initially bare TiN(111), ending in Ti, then modified (N replaced by 3 Cl: 3.2 per nm²), recoil ejection of Cl from the surface, PKA: outermost Cl with 3 Cl–Ti bonds to the surface, direction: outward normal, cell: 0.93 nm², temperature: 0 K | r2SCAN molecular dynamics (remark: not checked against measurements; from the kinematics of one elastic head-on hit from behind, so not a sputtering threshold) | binary-collision lower limit on the He ion energy needed for the threshold recoil 13.3 eV | binary-collision lower limit on the Ne ion energy needed for the threshold recoil 5.24 eV | binary-collision lower limit on the Ar ion energy needed for the threshold recoil 4.86 eV | binary-collision lower limit on the Kr ion energy needed for the threshold recoil 5.80 eV | binary-collision lower limit on the Xe ion energy needed for the threshold recoil 7.24 eV | incident e⁻ energy at the onset of ejection by direct momentum transfer 73.1 keV